diffusion of Mo along the Σ11 (113)[1-10] symmetric tilt GB in fcc Ir was studied in DFT-r2SCAN (remark: this method missed its lab check), where its Em(Mo_Ir–V_Ir) along [1-10] equals 1.33 eV and its Em(Mo_Ir–V_Ir) along [33-2] equals 2.67 eV.